Computed values

EAM (force field) predicts that Mo₂WTa in P2/m has a lowest ω_opt(Γ) (< 0 if imaginary) of 107.9 cm^-1.
PET-OMAD-S (machine-learned potential) gives Ag₂Ba₂CS in P6̄m2 a lowest ω_opt(Γ) (< 0 if imaginary) of 58.58 cm^-1.